Simulation summary

| Crystal | Case | Method | Remark | Isotropic ¹⁸¹Ta hyperfine coupling a [MHz] |
|---|---|---|---|---|
| ferroelectric orthorhombic hafnium dioxide | pair made of Ta replacing Hf and Y replacing Hf, charge +1, spin 1/2, about C1 symmetry, nucleus: Ta with 7 O at 1.92 to 2.25 Å, part of the defect, 4.84 Å from the atom with the most spin | DD-PBE0 on HSE06 geometries | transition-metal guests' couplings missed their lab check; the PAW potential made test molecules' isotropic parts too large; the electron may be partly the host's own; the isotropic part lacks core polarization | 0.33 |